Task: estimate the LAK on r2SCAN geometries result for an In atom (bonded to 5 O; 3.20 Å from the defect) at interstitial H (charge -1; as H on metal; nearest metals Zn at 1.6 Å, Zn at 1.7 Å, In at 3.2 Å, In at 3.2 Å and Ga at 3.3 Å) in a-InGaZnO₄ (remark: such values missed their lab check, which had only other elements; a learned potential made the glass; usually not the lowest form at this charge).
Answer: C_Q (e²qQ/h) of ¹¹⁵In -141 MHz

Task: estimate the DD-PBE0 on HSE06 geometries result for the C_O defect in o-HfO₂ in #29 (charge +3, spin 1/2, on the O site with 4 Hf at a mean 2.18 Å, about C1 symmetry, nucleus: Hf with 6 O at 2.05 to 2.18 Å and 1 C at 2.35 Å, 2.35 Å from the atom with the most spin) (remark: the electron may be partly the host's own).
Answer: local spin population from Voronoi analysis 0.056 electrons

Q: What does PBEsol ΔSCF on r2SCAN+rVV10 geometries give for a Zr atom (in C6H20HfN3O3Zr; bonded to 2 O and 3 N) of the adsorbed product of the step Hf-O-H* + Zr(NMe2)4 → Hf-O-Zr(NMe2)3* + HNMe2 (earlier: HfCl4 binds at O-H and loses Cl as HCl, then H2O replaces the grafted group's Cl with OH, releasing HCl (three times)) on hydroxylated α-cristobalite SiO₂(101) (single silanols, 4.9 OH/nm²) (coverage 0.61 × 10¹⁴ cm⁻²) (remark: its lab check passed, but had no case like this; its calibration, in a metal, may not carry over; the product may have lower forms; less sure for a transition metal in a compound)?
A: The E_B(Zr 3d5/2) (adsorbate-free surface E_vac = 0, calibrated to one experimental line) is 185.61 eV.

Q: What does HSE give for Fe on Si's site in diamond cubic Si in Fd-3m (charge 0, spin 2, about Cs symmetry, nucleus: Si with 4 Si at 2.34 to 2.36 Å, 3.87 Å from the atom with the most spin, mean of 2 alike) (remark: the isotropic part lacks core polarization)?
A: The smallest-magnitude principal value of the ²⁹Si hyperfine tensor is -3.01 MHz, the ²⁹Si A-tensor principal component of second-largest magnitude is -3.15 MHz and the largest-magnitude principal value of the ²⁹Si hyperfine tensor is -5.50 MHz.

Task: estimate the rev-vdW-DF2//r2SCAN+rVV10 result for initially unpassivated ruthenium (101̄0) surface with oxygen adsorbed to an areal density of 17.4 atoms/nm² (cell area 0.92 nm²) (remark: a rebuilt layer, which a real surface needn't reach; r2SCAN+rVV10 missed its lab check on level shifts; r2SCAN+rVV10's magnetism here may be an artefact).
Answer: work function 6.14 eV and work function shift with respect to the unmodified surface 1.12 eV